Calculated properties

compound, space group, theory, magnetic moment per atom [μB/atom]
Na3Ga3Te2O12, Ia-3d, r2SCAN, 0.00
Ba₄Ga₈Ge₁₅, "I4̄2m, no. 121", r2SCAN, 0.00
Sr₂La₂CoFeO₈, "Amm2, no. 38", HSE06, 0.00
Ta₂InC, "R3̄m, no. 166", r2SCAN, 0.00
Y₃TaN₄, "Cmmm, no. 65", r2SCAN, 0.00
lanthanum disilicide, "P6/mmm, no. 191", r2SCAN, 0.00
Sc₄As₃Se, "P6̄m2, no. 187", r2SCAN, 0.00
HgScInSnS₆, "I4₁md, no. 109", r²SCAN+rVV10, 0.00